1. intermetallic SrCaZnGa (space group Amm2): PET-OMat-S (machine-learned potential) (remark: doubtful: it relaxed to a cell whose proportions differ from the given one's by over 8%) bulk modulus K 27 GPa
2. RbLaSTe (space group R3m): r²SCAN electron band mass 0.66 m_0
3. Ba2ZnGe (space group R3m): GGA-PBEsol G_Hill 10.61 GPa, VRH Young's modulus 27.25 GPa, elastic constant C11 61.48 GPa, elastic constant C12 12.66 GPa, elastic constant C13 4.84 GPa, elastic constant C33 32.79 GPa
4. Te2P2S (space group R-3m), lattice parameters set to Te2As2S values: HISS+SOC calculated direct band gap 1.162 eV
5. In3AlP3As (space group Cm): HISS volume 24.5 Å3/atom
6. Tl2SCl6 (space group Fm-3m): optPBE-vdW volume 26.9 Å3/atom
7. Ba2NF (space group R-3m): r²SCAN volume 22.9 Å3/atom
8. CuAlSSe (space group I212121): PBEsol+U calculated VBM–CBM gap 1.96 eV
9. LiNaAl2S4 (lithium sodium aluminum sulfide) (space group I-4), lattice parameters set to LiAgAl2S4 values: DSH calculated VBM–CBM gap 5.78 eV
10. Pb2HgSn3Se6 (lead mercury tin selenide) (space group C2/m), -3% [010] uniaxial strain, lateral dimensions fixed: r²SCAN (remark: without LO-TO splitting) highest Γ-point phonon frequency 177 cm⁻¹
11. In2AlGaSe4 (indium aluminum gallium selenide) (space group C2): PBEsol+D3 (remark: doubtful: it relaxed to a cell whose proportions differ from the given one's by over 8%) volume 23.9 Å3/atom
12. LaY2Cd (space group P4/mmm): TASK near-Fermi-level density of states (DOS, window half-width ≈ 0.2 eV) 1.050 states/eV per atom, mean Fermi velocity ⟨v_F⟩ 3.209 10⁵ m/s
13. MgSc2SeS2Te (space group P1): SevenNet-0 (machine-learned potential) lowest optical phonon frequency at Γ (imaginary shown as negative) 62.12 cm⁻¹
14. CaTiF6 (space group Fm-3m), -1% uniaxial strain along [110]: GGA-PBEsol lowest optical phonon frequency at Γ (imaginary shown as negative) 11.13 cm⁻¹, one-third of the trace of the high-frequency dielectric tensor 2.155, direction-averaged n(0) 1.468
15. HfZrN2O (space group I4mm): HSE calculated direct band gap 3.203 eV
16. intermetallic SrPdCu2 (space group R-3m), lattice parameters set to SrAgCu2 values: HSE calculated VBM–CBM gap 0.00 eV